LAK with a full core hole on r2SCAN geometries gives an O atom (of a hydroxyl; neighbours Ga at 1.95 Å (which has 4 O), Ga at 2.17 Å (5 O), Zn at 2.20 Å (5 O); H at 0.976 Å; 0.98 Å from the defect) at interstitial H (charge +1; as a hydroxyl; nearest metals Ga at 2.4 Å, Ga at 2.6 Å, Zn at 2.6 Å, Zn at 2.9 Å and Ga at 3.0 Å) in low-density a-InGaZnO4 model with ρ = 5.53 g·cm⁻³ (broadening width 1 eV, energies corrected to reproduce the experimental peak in ZnO) (remark: not checked against measurements; a learned potential made the glass) an O K-edge XAS peak cross-section (1st of 2 peaks) of 1.65 Mb and an O K-edge absorption cross section at the 2nd of 2 peaks of 1.05 Mb.

r2SCAN with a full core hole predicts that an O atom (neighbours Zn at 1.98 Å (which has 4 O), In at 2.13 Å (6 O), In at 2.19 Å (6 O), In at 2.23 Å (5 O)) in amorphous indium gallium zinc oxide with an atomic ratio of In:Ga:Zn = 3:1:2 (melt-quench model no. 2, without defects, 1 eV smearing, energy calibration from the experimental ZnO peak position) (remark: not checked against measurements; a learned potential made the glass) has an O K-edge XAS peak cross-section (1st of 4 peaks) of 0.82 Mb, an O K-edge absorption cross section at the 2nd of 4 peaks of 0.92 Mb, an O K-edge absorption cross section at the 3rd of 4 peaks of 0.89 Mb and a σ_abs at the 4th of 4 O K-edge maxima of 0.91 Mb.

LAK with a full core hole on r2SCAN geometries predicts that an O atom (neighbours Ga at 1.83 Å (which has 4 O), Ga at 1.87 Å (4 O), In at 2.27 Å (6 O); 2.13 Å from the defect) at an O vacancy (charge +2; the missing O was bonded to 1 In and 2 Ga; nearest metals Ga at 2.0 Å, Ga at 2.1 Å, In at 2.2 Å, Ga at 3.2 Å and In at 3.2 Å) in amorphous InGaO_x (In/Ga = 3/1) (broadening width 1 eV, energies corrected to reproduce the experimental peak in ZnO) (remark: not checked against measurements; a learned potential made the glass) has an O K-edge XAS peak cross-section (1st of 2 peaks) of 1.09 Mb and an O K-edge absorption cross section at the 2nd of 2 peaks of 0.65 Mb.

r2SCAN with a full core hole predicts that an O atom (neighbours Zn at 2.02 Å (which has 4 O), Zn at 2.04 Å (4 O), Zn at 2.05 Å (4 O), In at 2.20 Å (5 O); 2.07 Å from the defect) at an O vacancy (charge +2; the missing O was bonded to 1 In and 3 Zn; nearest metals Zn at 1.9 Å, In at 2.6 Å, Zn at 2.7 Å, Zn at 2.7 Å and Zn at 3.1 Å) in amorphous InZnO_x (In/Zn = 1/3) (broadening width 1 eV, energies corrected to reproduce the experimental peak in ZnO) (remark: not checked against measurements; a learned potential made the glass) has an O K-edge XAS peak cross-section (1st of 3 peaks) of 1.09 Mb, an O K-edge absorption cross section at the 2nd of 3 peaks of 0.52 Mb and an O K-edge absorption cross section at the 3rd of 3 peaks of 0.57 Mb.

LAK with a full core hole on r2SCAN geometries gives an O atom (neighbours Ga at 1.88 Å (which has 4 O), Ga at 1.91 Å (4 O), Ga at 1.96 Å (5 O)) in amorphous indium gallium zinc oxide with an atomic ratio of In:Ga:Zn = 1:3:2 (melt-quench model no. 4, without defects, 1 eV smearing, energy calibration from the experimental ZnO peak position) (remark: not checked against measurements; a learned potential made the glass) an O K-edge XAS peak cross-section (1st of 3 peaks) of 0.91 Mb, an O K-edge absorption cross section at the 2nd of 3 peaks of 1.10 Mb and an O K-edge absorption cross section at the 3rd of 3 peaks of 0.36 Mb.

r2SCAN with a full core hole gives an O atom (neighbours Ga at 2.01 Å (which has 6 O), In at 2.17 Å (6 O), Zn at 2.22 Å (5 O), In at 2.26 Å (5 O)) in amorphous indium gallium zinc oxide with an atomic ratio of In:Ga:Zn = 2:1:2 (melt-quench model no. 4, without defects, 1 eV smearing, energy calibration from the experimental ZnO peak position) (remark: not checked against measurements; a learned potential made the glass) an O K-edge XAS peak cross-section (1st of 3 peaks) of 1.03 Mb, an O K-edge absorption cross section at the 2nd of 3 peaks of 0.85 Mb and an O K-edge absorption cross section at the 3rd of 3 peaks of 0.35 Mb.

LAK with a full core hole on r2SCAN geometries predicts that an O atom (neighbours Ga at 1.82 Å (which has 4 O), In at 2.04 Å (4 O), In at 2.16 Å (5 O)) in amorphous In-Ga oxide (In:Ga = 1:1) (defect-free, quenched sample 2, rearranged to a lower form, 1 eV broadening, energy scale calibrated to ZnO's measured peak) (remark: not checked against measurements; a learned potential made the glass) has an O K-edge XAS peak cross-section (1st of 3 peaks) of 0.99 Mb, an O K-edge absorption cross section at the 2nd of 3 peaks of 0.82 Mb and an O K-edge absorption cross section at the 3rd of 3 peaks of 0.39 Mb.

LAK with a full core hole on r2SCAN geometries predicts that an O atom (neighbours In at 2.12 Å (which has 6 O), In at 2.19 Å (6 O), In at 2.20 Å (6 O)) in amorphous indium gallium zinc oxide with an atomic ratio of In:Ga:Zn = 10:1:1 (melt-quench model no. 1, without defects, 1 eV smearing, energy calibration from the experimental ZnO peak position) (remark: not checked against measurements; a learned potential made the glass) has an O K-edge XAS peak cross-section (1st of 3 peaks) of 0.94 Mb, an O K-edge absorption cross section at the 2nd of 3 peaks of 0.64 Mb and an O K-edge absorption cross section at the 3rd of 3 peaks of 0.50 Mb.

r2SCAN with half a core hole gives an O atom (neighbours In at 2.09 Å (which has 5 O), In at 2.18 Å (5 O), In at 2.27 Å (5 O), In at 2.41 Å (5 O); 2.61 Å from the defect) at an O vacancy (charge 0; the missing O was bonded to 2 In and 1 Ga; nearest metals In at 1.6 Å, In at 1.8 Å, Ga at 2.8 Å, In at 3.2 Å and In at 3.9 Å) in amorphous indium gallium zinc oxide with an atomic ratio of In:Ga:Zn = 4:1:1 (broadening width 1 eV, energies corrected to reproduce the experimental peak in ZnO) (remark: not checked against measurements; a learned potential made the glass; includes a lasting rearrangement of the glass) an O K-edge XAS peak cross-section (1st of 3 peaks) of 1.12 Mb, an O K-edge absorption cross section at the 2nd of 3 peaks of 1.14 Mb and an O K-edge absorption cross section at the 3rd of 3 peaks of 0.47 Mb.

LAK with a full core hole on r2SCAN geometries gives an O atom (neighbours Ga at 1.85 Å (which has 4 O), Ga at 1.85 Å (4 O), Ga at 1.93 Å (5 O)) in Ga2O3 with an amorphous structure (melt-quench model no. 3, without defects, 1 eV smearing, energy calibration from the experimental ZnO peak position) (remark: not checked against measurements; a learned potential made the glass) an O K-edge XAS peak cross-section (1st of 4 peaks) of 1.27 Mb, an O K-edge absorption cross section at the 2nd of 4 peaks of 0.96 Mb, an O K-edge absorption cross section at the 3rd of 4 peaks of 0.95 Mb and a σ_abs at the 4th of 4 O K-edge maxima of 0.47 Mb.

LAK with a full core hole on r2SCAN geometries gives an O atom (neighbours Ga at 1.97 Å (which has 6 O), In at 2.10 Å (6 O), In at 2.11 Å (6 O), In at 2.40 Å (5 O)) in amorphous indium gallium zinc oxide with an atomic ratio of In:Ga:Zn = 5:1:3 (melt-quench model no. 4, without defects, 1 eV smearing, energy calibration from the experimental ZnO peak position) (remark: not checked against measurements; a learned potential made the glass) an O K-edge XAS peak cross-section (1st of 2 peaks) of 1.09 Mb and an O K-edge absorption cross section at the 2nd of 2 peaks of 0.74 Mb.

r2SCAN with half a core hole predicts that an O atom (neighbours In at 2.08 Å (which has 5 O), In at 2.08 Å (5 O), In at 2.30 Å (6 O)) in In2O3 with an amorphous structure (melt-quench model no. 3, without defects, 1 eV smearing, energy calibration from the experimental ZnO peak position) (remark: not checked against measurements; a learned potential made the glass) has an O K-edge XAS peak cross-section (1st of 4 peaks) of 0.79 Mb, an O K-edge absorption cross section at the 2nd of 4 peaks of 0.90 Mb, an O K-edge absorption cross section at the 3rd of 4 peaks of 0.75 Mb and a σ_abs at the 4th of 4 O K-edge maxima of 0.54 Mb.